## Eu2BiS4 (space group Pnma)
DFT (r2SCAN) results
mean Bader charge on europium atoms: 1.69 e
mean Bader charge on bismuth atoms: 1.36 e
mean Bader charge on sulfur atoms: -1.19 e

## CaRh6As4 (calcium rhodium arsenide) (space group P-6m2)
DFT (r2SCAN) results
mean Bader charge on calcium atoms: 1.41 e
mean Bader charge on rhodium atoms: -0.19 e
mean Bader charge on arsenic atoms: -0.06 e

## intermetallic Sr2Rh2Zn (space group Immm)
DFT (r2SCAN) results
mean Bader charge on strontium atoms: 1.25 e
mean Bader charge on rhodium atoms: -1.20 e
mean Bader charge on zinc atoms: -0.10 e

## Zn2AsPO7 (space group Cm)
DFT (r2SCAN) results
mean Bader charge on zinc atoms: 1.45 e
mean Bader charge on arsenic atoms: 2.90 e
mean Bader charge on phosphorus atoms: 3.89 e
mean Bader charge on oxygen atoms: -1.39 e